formula; symmetry; functional; result
C12H11NO3S2; P-1; r2SCAN+rVV10; "N 2p orbital occupancy per atom 2.9; centre of gravity of the occupied N 2p states with respect to the top of the valence band -5.85 eV; S 3p orbital occupancy per atom 3.8; centre of gravity of the occupied S 3p states with respect to the top of the valence band -2.79 eV"
SnTl2Cl2F4; C2/m; r2SCAN+rVV10; "magnitude of e²qQ/h at the Cl site 28.0 MHz; highest NQR transition frequency for Cl 14.1 MHz; V_zz(F) 12.0 ×10²¹ V/m²; EFG asymmetry parameter η at the F site 0.13"
NiPtB2O6; R-3; r2SCAN+U; "Pugh's ductility index (B/G) 1.97; longitudinal elastic wave velocity (v_l) 6.85 km/s; transverse acoustic velocity 3.77 km/s; average sound velocity 4.20 km/s; Debye temperature θ_D 600 K; minimum lattice thermal conductivity κ_min 1.8 W/m·K"
Al6HfSc; P4/mmm; r2SCAN; "CIELAB lightness 79; CIELAB a* -5; yellowness (b*) -2; C*_ab 5"
BaCa2Sn; Cmcm; r2SCAN; "V_zz(Ba) 12.3 ×10²¹ V/m²; EFG asymmetry parameter η at the Ba site 0.57; magnitude of e²qQ/h at the Ba site 69.9 MHz; highest NQR transition frequency for Ba 36.8 MHz; V_zz(Ca) -0.51 ×10²¹ V/m²; EFG asymmetry parameter η at the Ca site 0.55"
Ga4SnO7; Pmn21; r2SCAN; "hole effective mass along the b axis 2.0 m_e; a-axis hole mass m_h,a 4.0 m_e; m_h* along c 4.0 m_e"
AlFeSm3S7; P6_3; r2SCAN; "Pugh's ductility index (B/G) 2.09; longitudinal elastic wave velocity (v_l) 4.68 km/s; transverse acoustic velocity 2.53 km/s; average sound velocity 2.82 km/s; Debye temperature θ_D 303 K; minimum lattice thermal conductivity κ_min 0.70 W/m·K"
Hf3ZrAl2; Fmm2; r2SCAN; "dip position in the reflection spectrum 650 nm; reflectivity at the bottom of the spectral dip 46 %"